When a (100)-oriented surface of CrB-type YGe (4.2 Å thin film) is calculated with HSE06, the work function is 3.82 eV.

When a slab cut parallel to the (100) plane of Ag8Cu (film thickness ~9 Å, {731}-oriented with respect to the parent cubic axes, Au in place of the outermost Ag) is calculated with BEEF-vdW, the work function is 4.71 eV.

We ran rev-vdW-DF2 on a (100)-oriented surface of Sc2Ge [P4/nmm] (10.1 Å thin film) and found that its work function is 3.49 eV.

When the (101) surface of AgCu4Zn5 [P4/mmm] (11.2 Å film) is calculated with r2SCAN+SOC, the work function is 4.40 eV.

We ran r²SCAN on the (110) surface of Sc4CoCu3 [P4/mmm] (11.2 Å film) (remark: doubtful) and found that its work function is 3.65 eV.

When a (110)-oriented surface of ordered Hf2.5Zr0.5Co2 [P4/mmm] (4.4 Å thin film) is calculated with r²SCAN, the work function is 3.85 eV.

When a (110)-oriented surface of V4CrMn [P4/mmm] (8.1 Å thin film) is calculated with HSE12s, the work function is 4.80 eV.

When a (100)-oriented surface of LaIrSn3 [I4mm] (4.8 Å thin film) is calculated with r²SCAN, the work function is 4.07 eV.

When a (100)-oriented surface of BaAu2 [I41/amd] (8.9 Å thin film) is calculated with HSE06, the work function is 3.01 eV.

We ran HISS on a (110)-oriented surface of ordered Hf0.6Zr0.4C [I4/mmm] (4.6 Å thin film) and found that its work function is 3.20 eV.

We ran r2SCAN+rVV10+SOC on the (101) surface of LuPb2 [I4/mmm] (14.5 Å film) and found that its work function is 3.97 eV.

We ran HISS on a (010)-oriented surface of Ti2CoNiSi2 [Pmc21] (6.9 Å thin film) and found that its work function is 3.83 eV.

We ran r²SCAN on a (001)-oriented surface of CoNi2 [I41/amd] (20.7 Å thin film) and found that its work function is 4.68 eV.

When a (110)-oriented surface of La3ZnIn2 [P4/mmm] (5.3 Å thin film) is calculated with HSE06, the work function is 2.93 eV.

When a sheet of HfTaSnSe6 [Cm] (2 layers) is calculated with TM (remark: doubtful), the work function is 5.27 eV.

When a (101)-oriented surface of TaW6 [I4/mmm] (9.4 Å thin film) is calculated with r²SCAN, the work function is 4.05 eV.

When a (010)-oriented surface of NpPt [Cmcm] (5.1 Å thin film) is calculated with rMS-RPBEl, the work function is 2.80 eV.

When a (0001)-oriented surface of Pd3NiSb8 [R-3] (7.4 Å thin film) is calculated with r²SCAN, the work function is 4.64 eV.

When a (11-20)-oriented surface of Sr2PdAl [R3m] (13.1 Å thin film) is calculated with SG4, the work function is 2.78 eV.

We ran PBEsol on the (010) surface of TlNi3O6 [C2/m] (4.2 Å film) and found that its work function is 5.76 eV.

We ran HSE06 on a (100)-oriented surface of BaLaAu4 [I-4m2] (6.3 Å thin film) and found that its work function is 3.28 eV.

We ran HSE06 on the (110) surface of NbMnRuIr [F-43m] (8.7 Å film) and found that its work function is 4.58 eV.

We ran LDA on the (100) surface of CsAg3Se2 [C2/m] (15.2 Å film) and found that its work function is 4.01 eV.

We ran HSE06 on a (110)-oriented surface of La2ScZn [P4mm] (7.5 Å thin film) and found that its work function is 2.98 eV.